CoRhBi2 (Pmm2) was studied in r²SCAN+rVV10, where its shear modulus equals 17 GPa and its Young's modulus equals 46 GPa.
Within r²SCAN+U+rVV10, CdCl2-type CoCl2 (R-3m) is found to have a density of 3.44 g/cm³. Measurements on CoCl2 (R-3m) find a density of 3.36 g/cm³ (hexagonal, 298 K).
Within a learned potential, on a structure that the potential relaxed and DFT didn't, YMn2SnSi (I4mm) is found to have a volume by a learned potential, on a structure that it relaxed and DFT didn't of 18.28 Å³ per atom, a formation energy by a learned potential, on a structure that it relaxed and DFT didn't of -0.433 eV per atom and an energy above rivals by a learned potential, on a structure that it relaxed and DFT didn't of 108 meV per atom.
Ni2O3 (R-3c) was studied in r²SCAN+U+rVV10, where its net magnetic moment equals 0.4 μB per atom.
Within r²SCAN+U, Zn7NiO8 (Cm) is found to have a largest atomic moment of 1.65 μB, a magnetisation of 0.00 T and a lead of parallel spins over the best other order of -21.7 meV per magnetic atom.
Within r²SCAN+U, Na4MnO4 (Fmm2) is found to have a largest atomic moment of 2.40 μB, a magnetisation of 0.00 T and a lead of parallel spins over the best other order of -2 meV per magnetic atom.
The (001) facet of YNiO3 (Pnma) was studied in DFT-r2SCAN, where its surface energy equals 1.6 J/m².
Within r²SCAN+U, Zn3FeO4 (C222) is found to have a net magnetic moment of 0.0 μB per atom.